Computed values

With HISS + one-dimensional multiphonon theory with HSE06 coupling, we obtain for Au on Si's site in 4H-SiC (P63mc) (on the hexagonal site of Si, net spin 2 μB at charge -1 and 1 μB at charge -2) (remark: from an extrapolated curve; other routes probably dominate; such values missed their lab check badly, and real capture can be far faster) a direct non-radiative multiphonon capture cross-section for electrons at 300 K, defect initially in charge state -1 of 4.8e-22 cm². With r²SCAN + one-dimensional multiphonon theory with HSE06 coupling, we obtain for the Ir(i) defect in monoclinic HfO2 (P21/c) (net spin 1 μB at charge 0 and 0 μB at charge -1, in a metastable form at charge -1) (remark: one charge is never the lowest (negative U); the host also self-traps holes; from an extrapolated curve; other routes probably dominate; such values missed their lab check badly, and real capture can be far faster) a hole trapping cross-section at 300 K, direct multiphonon mechanism, trap charge -1 before capture of 1.1e-23 cm².